First-principles data

crystal; symmetry; functional; shear modulus [GPa]; Young's modulus [GPa]; Poisson ratio; density [g/cm³]; hydrostatic bulk modulus [GPa]; universal anisotropy index
SrCa6Ag2; C2/m; r2SCAN; 7.0; 18.9; 0.35; 2.74; 19.6; 2.9
FeGe2Y2; C2/m; r2SCAN; 58.9; 144; 0.23; 6.17; 87.9; 0.17
Rh2Zr3; P4/mmm; r2SCAN; 44.4; 121; 0.36; 8.52; 146; 0.03
Ca3CuN2O; P4/mmm; r2SCAN; 57.6; 145; 0.26; 3.64; 98.7; 0.34
AuCa2Ge; P21/m; r2SCAN; 27.0; 68.7; 0.27; 5.76; 49.7; 0.23
As2Nb2Sr; I4/mmm; r2SCAN; 35.1; 92.5; 0.32; 6.34; 82.4; 1.2
AgGaSr; P-6m2; r2SCAN; 19.3; 50.6; 0.31; 5.70; 40.3; 0.65
PdSe4Te2; Cmmm; r²SCAN+rVV10; 13.3; 36.5; 0.37; 5.97; 46.9; 3.6
Ge2LaNi5; Immm; r2SCAN; 51.0; 137; 0.34; 8.25; 142; 0.94
ZrNb3Ga2C2; P3m1; r2SCAN; 108; 268; 0.25; 7.38; 175; 0.12
AgGa4La2Pd3; P-4m2; r2SCAN; 18.8; 53.0; 0.41; 8.18; 102; 4.4
LaSn2; Cmmm; r2SCAN; 27.6; 70.0; 0.27; 7.01; 46.4; 1.5